DFT results

1. beta-Si3N4 (P63/m), As on Si's site, charge -3, As relaxed off the site, like an interstitial beside a vacancy: DFT (PBEsol) on-site IFC of As (softest axis) 6.7 eV/Å², middle eigenvalue of the on-site force-constant matrix of As 13.9 eV/Å², As self-force constant along the stiffest principal axis 22.2 eV/Å²
2. 4H-silicon carbide, As interstitial, 4H polytype, charge state +5: DFT (PBEsol) (remark: from a small supercell, whose images affect the defect strongly) on-site IFC of As (softest axis) 27.0 eV/Å², middle eigenvalue of the on-site force-constant matrix of As 27.6 eV/Å², As self-force constant along the stiffest principal axis 29.1 eV/Å²